Simulation summary

Calculations on Mo1 Pt1 Ta2 [P4/mmm] with HSE06 hybrid DFT yield an electronic density of states near the Fermi level (within about 0.4 eV) of 0.626 states/eV per atom.
Calculations on Te substituting for Se (site 1 of 2) in 4Hb-TaSe2 [P63/mmc] (1 in 24) with rev-vdW-DF2 yield an electronic density of states near the Fermi level (within about 0.4 eV) of 0.552 states/eV per atom.
Calculations on Ta6 Zn7 [R-3m] with r²SCAN+SOC yield an electronic density of states near the Fermi level (within about 0.4 eV) of 0.502 states/eV per atom.
With GGA-PBEsol, we obtain for a neutral vacant Ga site (VGa) (site 6 of 6) in Al1 As1 Ga6 Sb6 [R3m] (42-atom simulation cell) an electronic density of states near the Fermi level (within about 0.4 eV) of 0.198 states/eV per atom.
Calculations on C substituting for N in RuN2 [Pnnm] (6.25% C) with GGA-PBEsol yield an electronic density of states near the Fermi level (within about 0.4 eV) of 0.477 states/eV per atom.
With r2SCAN meta-GGA, we obtain for Co3AuN [Pm-3m] an electronic density of states near the Fermi level (within about 0.4 eV) of 0.598 states/eV per atom, a degree of spin polarisation around EF of -70.52 % and a maximum atom-resolved spin moment of 1.668 μ_B.
With vdW-DF-cx, we obtain for Co1 Mg2 Rh1 Si1 [Pmc21] an electronic density of states near the Fermi level (within about 0.4 eV) of 0.508 states/eV per atom.
With GGA-PBEsol, we obtain for Sn5Ge2Si5 [Pm] an electronic density of states near the Fermi level (within about 0.4 eV) of 0.133 states/eV per atom.
With DFT-LDA, we obtain for Ti8GaC4 [I4/m] an electronic density of states near the Fermi level (within about 0.4 eV) of 0.629 states/eV per atom.
Calculations on Ca2 Ge3 N4 Si1 Sr2 [Pm] with HSEsol yield an electronic density of states near the Fermi level (within about 0.4 eV) of 0.157 states/eV per atom.
Calculations on a neutral vacant Zr site (VZr) (next to 6 Mg and 6 Zr) in Mg4 Zr5 [I4/mmm] (27-atom simulation cell) with GGA-PBEsol (remark: doubtful: the average over energy may be far from the value at the Fermi level itself, and can even change the other way) yield an electronic density of states near the Fermi level (within about 0.4 eV) of 1.011 states/eV per atom.
Calculations on substitutional Ti on the vanadium site (Ti_V) (site 2 of 2) in Mo1 Si8 V2 W1 [P2/m] (1 out of 4) with HSE12s+SOC yield an electronic density of states near the Fermi level (within about 0.4 eV) of 0.261 states/eV per atom.